crystal & symmetry & experiment & theory & ΔE$_{f}$ [eV per atom] \\
\hline
Be$_{15}$WS$_{16}$ & I$\bar{4}$3m & - & r2SCAN & -1.0 \\
AgZn$_{7}$Hf$_{8}$F$_{48}$ & P$\bar{1}$ & - & r2SCAN & -3.4 \\
TlAgPbAs2S5 & P-1 & - & r2SCAN & -0.3 \\
SrFeSbO$_{5}$ & Pbam & - & r2SCAN & -2.1 \\
BiSbTe$_{3}$ & P2/m & - & rev-vdW-DF2 & -0.2 \\
Pd$_{12}$Cu$_{6}$Sn & R$\bar{3}$ & - & r2SCAN & -0.2 \\
ZnP & Pbca & - & r²SCAN+rVV10 & -0.2 \\
ordered CaGe$_{0.9375}$Si$_{0.0625}$O$_{3}$ & P$\bar{1}$ & - & r²SCANh & -2.5 \\
KSi$_{3}$As$_{3}$ & Pbam & - & r2SCAN & -0.3 \\
Y$_{5}$SiSe$_{5}$ & C2/m & - & r²SCAN+rVV10 & -2.0 \\
NaGa$_{3}$Ge & I4mm & - & r²SCAN+rVV10 & -0.1 \\
Ca23Ge4AsO32 & P1 & - & HSE06 & -2.7 \\
ZnBeO2 & I-42d & - & r²SCAN+rVV10 & -2.3 \\
BiSb$_{3}$S$_{6}$ & P2$_{1}$/m & - & r²SCAN+rVV10 & -0.3 \\
Fe5B3 & I4/mcm & - & r2SCAN & -0.2 \\
Gd$_{2}$AgIn$_{3}$ & Pmm2 & - & r2SCAN & -0.5 \\
PrPt5 & P6/mmm & - & r²SCAN+rVV10 & -0.8 \\
spinel CdAl$_{2}$S$_{4}$ & - & - & r²SCAN+rVV10 & -1.1 \\
Pt$_{3}$PbP & P4/nmm & - & r2SCAN & -0.4 \\
AlPO$_{4}$ & P2$_{1}$ & AlPO4 (phase not stated): formation enthalpy -1733.8 kJ/mol (single crystal, 298 K) & LDA & -2.9 \\
Hf$_{2}$Be$_{2}$Ga & P4/mbm & - & r2SCAN & -0.4 \\
NaBa4B3N6 & Im-3m & - & r2SCAN & -1.2 \\
ScGa$_{7}$Al$_{8}$As$_{8}$P$_{8}$ & P1 & - & r²SCANh & -0.6 \\
antiperovskite Yb$_{3}$SnO & Pm$\bar{3}$m & - & r2SCAN & -1.8 \\
Ti2Ni-type Mg$_{2}$Pd & - & - & r2SCAN & -0.5 \\
Al$_{6}$C$_{3}$N$_{2}$ & R$\bar{3}$m & - & r2SCAN & -0.6 \\
nevskite (BiSe) & P-3m1 & formation enthalpy -44 kJ/mol (298.15 K, solution calorimetry) & r²SCAN+D4 & -0.4 \\
orthorhombic HoMnO$_{3}$ & - & - & r²SCAN+rVV10 & -3.1 \\
Ti$_{5}$MnCo$_{6}$ & Immm & - & r2SCAN & -0.4 \\
Y$_{8}$Sc$_{18}$GaN$_{27}$ & P3m1 & - & r²SCANh & -2.0 \\
ZnGaAlO$_{4}$ & Imma & - & HSE06 & -2.3 \\
SrWO$_{4}$ & P2$_{1}$/c & SrWO4 (I41/a): formation enthalpy -393 kcal/mol (298 K) & r²SCAN+rVV10 & -2.9 \\